{"formula": "tetragonal AuCs4Cl3", "sg": "#123", "case": "(104) surface", "xc": "r2SCAN+rVV10", "adsorption energy (E_ad) of an intact H2 molecule with the exchange-correlation functional employed [eV]": -0.10}
{"formula": "Hg2SnSe4", "sg": "I-4", "case": "(001) surface", "xc": "r2SCAN+rVV10", "adsorption energy (E_ad) of an intact H2 molecule with the exchange-correlation functional employed [eV]": -0.07}